{"formula": "Rh2YSi", "sg": "P63/mmc", "case": "r2SCAN structure", "xc": "HSE06 + Boltzmann transport with a constant relaxation time", "remark": "the same calculation in r2SCAN missed its lab check on Hall coefficients for a constant mean free path; a component's sign depends on the scattering that is assumed; so anisotropic that a polycrystal's value can lie far from the mean", "ordinary low-field Hall coefficient R_H for B ∥ a at 295 K (negative for electrons) [×10⁻¹⁰ m³/C]": 4.59, "weak-field ordinary Hall constant at 295 K for a c-axis field (positive if hole-like) [×10⁻¹⁰ m³/C]": 25.3, "direction-averaged ordinary low-field Hall coefficient R_H at 295 K (negative for electrons) [×10⁻¹⁰ m³/C]": 11.5}
{"formula": "Ni4Ti3", "sg": "R-3", "case": "r2SCAN structure", "xc": "r²SCAN + Boltzmann transport with a constant mean free path", "remark": "this method missed its lab check", "ordinary low-field Hall coefficient R_H for B ∥ a at 295 K (negative for electrons) [×10⁻¹⁰ m³/C]": 2.52, "weak-field ordinary Hall constant at 295 K for a c-axis field (positive if hole-like) [×10⁻¹⁰ m³/C]": 2.42, "direction-averaged ordinary low-field Hall coefficient R_H at 295 K (negative for electrons) [×10⁻¹⁰ m³/C]": 2.49}
{"formula": "Heusler InNi2Mg", "case": "r2SCAN structure", "xc": "PBEsol + Boltzmann transport with a constant relaxation time", "remark": "the same calculation in r2SCAN missed its lab check on Hall coefficients for a constant mean free path; the mean Hall coefficient's sign depends on the scattering that is assumed", "weak-field ordinary Hall coefficient at 295 K [×10⁻¹⁰ m³/C]": -0.135}
{"formula": "RuHfSi", "sg": "Ima2", "case": "r2SCAN structure, axes c < a < b", "xc": "PBEsol + Boltzmann transport with a constant mean free path", "remark": "the same calculation in r2SCAN missed its lab check; so anisotropic that a polycrystal's value can lie far from the mean", "ordinary low-field Hall coefficient R_H for B ∥ a at 295 K (negative for electrons) [×10⁻¹⁰ m³/C]": 13.4, "initial slope dρ_H/dB of the ordinary Hall resistivity for B ∥ b at 295 K (negative if electron-like) [×10⁻¹⁰ m³/C]": 2.54, "weak-field ordinary Hall constant at 295 K for a c-axis field (positive if hole-like) [×10⁻¹⁰ m³/C]": 1.20, "direction-averaged ordinary low-field Hall coefficient R_H at 295 K (negative for electrons) [×10⁻¹⁰ m³/C]": 5.70}
{"formula": "AuTlSb", "sg": "Pna21", "case": "r2SCAN structure, axes c < a < b", "xc": "LAK + Boltzmann transport with a constant mean free path", "remark": "the same calculation in r2SCAN missed its lab check; without dispersion, so weakly bound layers or chains may lie too far apart; so anisotropic that a polycrystal's value can lie far from the mean", "ordinary low-field Hall coefficient R_H for B ∥ a at 295 K (negative for electrons) [×10⁻¹⁰ m³/C]": 32.9, "initial slope dρ_H/dB of the ordinary Hall resistivity for B ∥ b at 295 K (negative if electron-like) [×10⁻¹⁰ m³/C]": 22.9, "weak-field ordinary Hall constant at 295 K for a c-axis field (positive if hole-like) [×10⁻¹⁰ m³/C]": 18.2, "direction-averaged ordinary low-field Hall coefficient R_H at 295 K (negative for electrons) [×10⁻¹⁰ m³/C]": 24.7}
{"formula": "Zr2SnC MAX phase", "sg": "P63/mmc", "case": "r2SCAN structure", "xc": "LAK + Boltzmann transport with a constant mean free path", "remark": "the same calculation in r2SCAN missed its lab check; a component's sign depends on the scattering that is assumed", "ordinary low-field Hall coefficient R_H for B ∥ a at 295 K (negative for electrons) [×10⁻¹⁰ m³/C]": -1.68, "weak-field ordinary Hall constant at 295 K for a c-axis field (positive if hole-like) [×10⁻¹⁰ m³/C]": -1.45, "direction-averaged ordinary low-field Hall coefficient R_H at 295 K (negative for electrons) [×10⁻¹⁰ m³/C]": -1.60}
{"formula": "CuZr2", "sg": "C2/m", "case": "r2SCAN structure, axes b < c < a", "xc": "HSE06 + Boltzmann transport with a constant relaxation time", "remark": "the same calculation in r2SCAN missed its lab check on Hall coefficients for a constant mean free path; the mean Hall coefficient's sign depends on the scattering that is assumed", "direction-averaged ordinary low-field Hall coefficient R_H at 295 K (negative for electrons) [×10⁻¹⁰ m³/C]": -2.40}
{"formula": "SnCuLu", "sg": "P63mc", "case": "r2SCAN structure", "xc": "HSE06 + Boltzmann transport with a constant relaxation time", "remark": "the same calculation in r2SCAN missed its lab check on Hall coefficients for a constant mean free path; the mean Hall coefficient's sign depends on the scattering that is assumed; so anisotropic that a polycrystal's value can lie far from the mean", "ordinary low-field Hall coefficient R_H for B ∥ a at 295 K (negative for electrons) [×10⁻¹⁰ m³/C]": 15.4, "weak-field ordinary Hall constant at 295 K for a c-axis field (positive if hole-like) [×10⁻¹⁰ m³/C]": 24.3, "direction-averaged ordinary low-field Hall coefficient R_H at 295 K (negative for electrons) [×10⁻¹⁰ m³/C]": 18.4}
{"formula": "Li4Ba3Sn8", "sg": "C2/m", "case": "r2SCAN structure, axes b < c < a", "xc": "HSE06 + Boltzmann transport with a constant mean free path", "remark": "the same calculation in r2SCAN missed its lab check; a component's sign depends on the scattering that is assumed; so anisotropic that a polycrystal's value can lie far from the mean", "direction-averaged ordinary low-field Hall coefficient R_H at 295 K (negative for electrons) [×10⁻¹⁰ m³/C]": -49.6}
{"formula": "Pt5ZnAs", "sg": "P4/mmm", "case": "r2SCAN structure", "xc": "r²SCAN with spin–orbit coupling + Boltzmann transport with a constant relaxation time", "remark": "the same calculation in r2SCAN missed its lab check on Hall coefficients for a constant mean free path", "ordinary low-field Hall coefficient R_H for B ∥ a at 295 K (negative for electrons) [×10⁻¹⁰ m³/C]": 7.69, "weak-field ordinary Hall constant at 295 K for a c-axis field (positive if hole-like) [×10⁻¹⁰ m³/C]": 2.20, "direction-averaged ordinary low-field Hall coefficient R_H at 295 K (negative for electrons) [×10⁻¹⁰ m³/C]": 5.86}
{"formula": "Ni13Lu4C4", "sg": "Cmmm", "case": "r2SCAN structure, axes c < a < b", "xc": "r²SCAN with spin–orbit coupling + Boltzmann transport with a constant relaxation time", "remark": "the same calculation in r2SCAN missed its lab check on Hall coefficients for a constant mean free path; a component's sign depends on the scattering that is assumed", "ordinary low-field Hall coefficient R_H for B ∥ a at 295 K (negative for electrons) [×10⁻¹⁰ m³/C]": 3.93, "initial slope dρ_H/dB of the ordinary Hall resistivity for B ∥ b at 295 K (negative if electron-like) [×10⁻¹⁰ m³/C]": 9.62, "weak-field ordinary Hall constant at 295 K for a c-axis field (positive if hole-like) [×10⁻¹⁰ m³/C]": 2.13, "direction-averaged ordinary low-field Hall coefficient R_H at 295 K (negative for electrons) [×10⁻¹⁰ m³/C]": 5.22}
{"formula": "Ga2Pd2La", "sg": "P4/nmm", "case": "r2SCAN structure", "xc": "LAK + Boltzmann transport with a constant mean free path", "remark": "the same calculation in r2SCAN missed its lab check; a lower, magnetic state may exist; the mean Hall coefficient's sign depends on the scattering that is assumed; so anisotropic that a polycrystal's value can lie far from the mean", "ordinary low-field Hall coefficient R_H for B ∥ a at 295 K (negative for electrons) [×10⁻¹⁰ m³/C]": -0.700, "weak-field ordinary Hall constant at 295 K for a c-axis field (positive if hole-like) [×10⁻¹⁰ m³/C]": 0.639, "direction-averaged ordinary low-field Hall coefficient R_H at 295 K (negative for electrons) [×10⁻¹⁰ m³/C]": -0.254}
{"formula": "NbGe2", "sg": "P6222", "case": "r2SCAN structure", "xc": "LAK + Boltzmann transport with a constant relaxation time", "remark": "the same calculation in r2SCAN missed its lab check on Hall coefficients for a constant mean free path", "ordinary low-field Hall coefficient R_H for B ∥ a at 295 K (negative for electrons) [×10⁻¹⁰ m³/C]": 1.22, "weak-field ordinary Hall constant at 295 K for a c-axis field (positive if hole-like) [×10⁻¹⁰ m³/C]": 1.71, "direction-averaged ordinary low-field Hall coefficient R_H at 295 K (negative for electrons) [×10⁻¹⁰ m³/C]": 1.38}
{"formula": "fluorite-type cobalt disilicide", "sg": "Fm-3m", "xc": "r²SCAN + Boltzmann transport with electron-phonon scattering", "remark": "this method missed its lab check on Hall coefficients for a constant mean free path", "weak-field ordinary Hall coefficient at 295 K [×10⁻¹⁰ m³/C]": 2.19, "lattice-scattering-limited Hall mobility at 295 K [cm²/Vs]": 25}
{"formula": "AgInSe2", "sg": "R-3m", "case": "r2SCAN structure", "xc": "PBEsol + Boltzmann transport with a constant relaxation time", "remark": "the same calculation in r2SCAN missed its lab check on Hall coefficients for a constant mean free path; it has a gap, or nearly one, in some functional, so may be no metal; the lattice has imaginary phonons at 295 K in one or more functionals; the mean Hall coefficient's sign depends on the scattering that is assumed", "ordinary low-field Hall coefficient R_H for B ∥ a at 295 K (negative for electrons) [×10⁻¹⁰ m³/C]": -21.6, "weak-field ordinary Hall constant at 295 K for a c-axis field (positive if hole-like) [×10⁻¹⁰ m³/C]": -25.5, "direction-averaged ordinary low-field Hall coefficient R_H at 295 K (negative for electrons) [×10⁻¹⁰ m³/C]": -22.9}
{"formula": "Nb5B6", "sg": "Cmmm", "case": "r2SCAN structure, axes a < c < b", "xc": "LAK + Boltzmann transport with a constant relaxation time", "remark": "the same calculation in r2SCAN missed its lab check on Hall coefficients for a constant mean free path", "ordinary low-field Hall coefficient R_H for B ∥ a at 295 K (negative for electrons) [×10⁻¹⁰ m³/C]": -6.27, "initial slope dρ_H/dB of the ordinary Hall resistivity for B ∥ b at 295 K (negative if electron-like) [×10⁻¹⁰ m³/C]": -2.49, "weak-field ordinary Hall constant at 295 K for a c-axis field (positive if hole-like) [×10⁻¹⁰ m³/C]": -0.969, "direction-averaged ordinary low-field Hall coefficient R_H at 295 K (negative for electrons) [×10⁻¹⁰ m³/C]": -3.24}
{"formula": "ThCr2Si2-type Ru2BaAs2", "case": "r2SCAN structure", "xc": "HSE06 + Boltzmann transport with a constant relaxation time", "remark": "the same calculation in r2SCAN missed its lab check on Hall coefficients for a constant mean free path", "ordinary low-field Hall coefficient R_H for B ∥ a at 295 K (negative for electrons) [×10⁻¹⁰ m³/C]": 6.86, "weak-field ordinary Hall constant at 295 K for a c-axis field (positive if hole-like) [×10⁻¹⁰ m³/C]": -14.2, "direction-averaged ordinary low-field Hall coefficient R_H at 295 K (negative for electrons) [×10⁻¹⁰ m³/C]": -0.159}
{"formula": "Hg7K2", "sg": "P-3m1", "case": "r2SCAN structure", "xc": "r²SCAN + Boltzmann transport with a constant mean free path", "remark": "this method missed its lab check; the bands' parts of the mean Hall coefficient nearly cancel, so unequal scattering could change even its sign", "ordinary low-field Hall coefficient R_H for B ∥ a at 295 K (negative for electrons) [×10⁻¹⁰ m³/C]": -2.42, "weak-field ordinary Hall constant at 295 K for a c-axis field (positive if hole-like) [×10⁻¹⁰ m³/C]": 2.98, "direction-averaged ordinary low-field Hall coefficient R_H at 295 K (negative for electrons) [×10⁻¹⁰ m³/C]": -0.624}
{"formula": "Ir3ScB", "sg": "Pm-3m", "case": "r2SCAN structure", "xc": "PBEsol + Boltzmann transport with a constant relaxation time", "remark": "the same calculation in r2SCAN missed its lab check on Hall coefficients for a constant mean free path", "weak-field ordinary Hall coefficient at 295 K [×10⁻¹⁰ m³/C]": 0.295}
{"formula": "L12 Cu3Pt", "case": "r2SCAN structure", "xc": "r²SCAN + Boltzmann transport with a constant mean free path", "remark": "this method missed its lab check; the mean Hall coefficient's sign depends on the scattering that is assumed", "weak-field ordinary Hall coefficient at 295 K [×10⁻¹⁰ m³/C]": 0.590}
{"formula": "Pt2Ta", "sg": "Cmcm", "case": "r2SCAN structure, axes c < b < a", "xc": "r²SCAN + Boltzmann transport with a constant relaxation time", "remark": "this method missed its lab check on Hall coefficients for a constant mean free path", "ordinary low-field Hall coefficient R_H for B ∥ a at 295 K (negative for electrons) [×10⁻¹⁰ m³/C]": 2.74, "initial slope dρ_H/dB of the ordinary Hall resistivity for B ∥ b at 295 K (negative if electron-like) [×10⁻¹⁰ m³/C]": 1.35, "weak-field ordinary Hall constant at 295 K for a c-axis field (positive if hole-like) [×10⁻¹⁰ m³/C]": 2.79, "direction-averaged ordinary low-field Hall coefficient R_H at 295 K (negative for electrons) [×10⁻¹⁰ m³/C]": 2.29}
{"formula": "TlPdY", "sg": "P-62m", "case": "r2SCAN structure", "xc": "LAK + Boltzmann transport with a constant mean free path", "remark": "the same calculation in r2SCAN missed its lab check; a component's sign depends on the scattering that is assumed; so anisotropic that a polycrystal's value can lie far from the mean", "ordinary low-field Hall coefficient R_H for B ∥ a at 295 K (negative for electrons) [×10⁻¹⁰ m³/C]": -0.553, "weak-field ordinary Hall constant at 295 K for a c-axis field (positive if hole-like) [×10⁻¹⁰ m³/C]": 11.6, "direction-averaged ordinary low-field Hall coefficient R_H at 295 K (negative for electrons) [×10⁻¹⁰ m³/C]": 3.51}
{"formula": "cesium", "sg": "P63/mmc", "case": "r2SCAN structure", "xc": "PBEsol + Boltzmann transport with a constant relaxation time", "remark": "the same calculation in r2SCAN missed its lab check on Hall coefficients for a constant mean free path", "ordinary low-field Hall coefficient R_H for B ∥ a at 295 K (negative for electrons) [×10⁻¹⁰ m³/C]": -7.48, "weak-field ordinary Hall constant at 295 K for a c-axis field (positive if hole-like) [×10⁻¹⁰ m³/C]": -6.25, "direction-averaged ordinary low-field Hall coefficient R_H at 295 K (negative for electrons) [×10⁻¹⁰ m³/C]": -7.07}
{"formula": "LaNiSn2", "sg": "Cmcm", "case": "r2SCAN structure, axes a < c < b", "xc": "PBEsol + Boltzmann transport with a constant mean free path", "remark": "the same calculation in r2SCAN missed its lab check", "ordinary low-field Hall coefficient R_H for B ∥ a at 295 K (negative for electrons) [×10⁻¹⁰ m³/C]": 6.81, "initial slope dρ_H/dB of the ordinary Hall resistivity for B ∥ b at 295 K (negative if electron-like) [×10⁻¹⁰ m³/C]": 1.73, "weak-field ordinary Hall constant at 295 K for a c-axis field (positive if hole-like) [×10⁻¹⁰ m³/C]": 0.293, "direction-averaged ordinary low-field Hall coefficient R_H at 295 K (negative for electrons) [×10⁻¹⁰ m³/C]": 2.94}